[DFT-PBE] ordered W0.75Mo0.25 in Cmmm, (010) surface, 4.5 Å film: N(E) within ~0.2 eV of EF = 0.942 states/eV per atom
[DFT (LDA)] MnCo in P-6m2, (11-20) surface, 8.5 Å film (remark: doubtful): N(E) within ~0.2 eV of EF = 1.918 states/eV per atom
[DFT (LDA)] Ta2NbC3 in P-3m1, (10-10) surface, 5.4 Å film: N(E) within ~0.2 eV of EF = 0.361 states/eV per atom
[rev-vdW-DF2] Fe2P-type Pd2Ge, (10-10) surface, 17.3 Å film: N(E) within ~0.2 eV of EF = 0.259 states/eV per atom
[DFT-r2SCAN] CrAu4 in I4/m, (110) surface, 4.6 Å film: N(E) within ~0.2 eV of EF = 0.413 states/eV per atom, spin polarization around the Fermi energy = 36.63 %, highest spin moment of any atom = 3.892 μ_B
[DFT-PBE] PdSe2 in Pa-3, (010) surface, 6.3 Å film (remark: doubtful): N(E) within ~0.2 eV of EF = 0.255 states/eV per atom
[DFT-r2SCAN] hcp Pd in P63/mmc, (10-10) surface, 14.1 Å film: N(E) within ~0.2 eV of EF = 1.955 states/eV per atom
[LDA (VWN)+SOC] Ru: N(E) within ~0.2 eV of EF = 0.803 states/eV per atom
[DFT-PBE] LiBe2PbGe in P4/nmm, (100) surface, 7.9 Å film: N(E) within ~0.2 eV of EF = 0.176 states/eV per atom
[DFT-PBE] RuCuAl4 in I422: N(E) within ~0.2 eV of EF = 0.509 states/eV per atom